Computed values

monoclinic Pt2ZnSi in P21/m / GGA-PBEsol / calculated band gap: 0.00 eV
Sc3BC3, thin film exposing the (110) face, around 12 Å in thickness, indices relative to the ordered structure's axes / HSE / calculated band gap: 0.00 eV
trigonal CsTiO6I in P312, neutral O self-interstitial, supercell size: 27 atoms, reference: pure elements / SevenNet-l3i5 (machine-learned potential) / defect formation energy: 1.15 eV
stillwellite-type LaBSiO5 in P31 / HSE / calculated widest gap near the Fermi level: 7.086 eV / calculated gap between filled and empty levels: 7.086 eV
TiNb2Zn6 in P6/mmm / GGA-PBEsol / density of states within about 0.4 eV of the Fermi level: 0.611 states/eV per atom
cubic calcium difluoride, W at the Ca position, sublattice concentration 1/8 / HSE / lattice constant a: 5.499 Å / mean distance from the doped site to its 8 nearest neighbours: 2.421 Å / change in volume per atom: 1.649 %
orthorhombic CaMg2S3 in Immm / GGA-PBEsol / bulk modulus: 71 GPa
cubic Ni6In2N(111) surface in Fm-3m, thickness t = 4.3 Å / SevenNet-0 (machine-learned potential) / surface energy: 0.81 J/m2
tetragonal Ti4Nb4Ir(110) surface in I4/mmm, thickness t = 13.6 Å / r²SCAN / surface energy: 2.22 J/m2
rhombohedral Cd3HgZnS5 in R3m / GGA-PBEsol / bulk modulus: 63 GPa
HfZrTi2As2 in Cmcm / LDA (VWN) / calculated band gap: 0.00 eV
rhombohedral SnGeIn4Se8 in R3m, neutral vacancy on the Se sublattice (next to 4 In), supercell size: 28 atoms / HSE / density of states within about 0.4 eV of the Fermi level: 0.053 states/eV per atom
trigonal MgCd2HgS4 in P3m1, neutral vacancy on the Mg sublattice, supercell size: 32 atoms / r²SCAN (remark: doubtful: the moment doesn't fit the electron count, so bands are partly filled on this k-mesh) / net spin moment of the cell: 1.579 μB / largest spin moment on one atom: 0.296 μB
tetragonal Mo6PtNi in P4/mmm, Nb at the Mo position (next to 8 Mo and 4 Ni), sublattice concentration 1/24 / SG4 (remark: doubtful: it includes the strain energy of another functional's geometry) / substitution energy: 0.00 eV
KCr5Se8 in C2/m, neutral Se vacancy (site 4 of 4), 28-atom cell, from the pure elements / optPBE-vdW (remark: doubtful: it includes the strain energy of another functional's geometry) / defect formation energy: 2.52 eV
orthorhombic CaAl2Te4 in Cccm, Bi at the Te position (site 2 of 2), sublattice concentration 1/16 / r2SCAN+rVV10 / substitution energy: 2.13 eV